Computed values

AlHBr* on γ-TiAl(110) with Al termination was studied in rev-vdW-DF2 (remark: some starts fell apart, so it may be short-lived), where its net Bader charge on the adsorbate equals -0.80 e, its work function change on adsorption (one adsorbate per 1.37 nm²) equals 0.38 eV and its highest harmonic wavenumber of the adsorbate equals 1298 cm-1. A Si atom (bonded to 2 Cl) of gaseous silicon dichloride (SiCl2) (isolated molecule) was studied in RPBE ΔSCF on r2SCAN+rVV10 geometries, where its core-level Si 2p3/2 binding energy (from the vacuum level, calibrated to one measured line) equals 109.07 eV and its core-level Si 2p3/2 binding-energy shift (relative to Si bonded to 4 H in gaseous SiH4) equals 1.97 eV.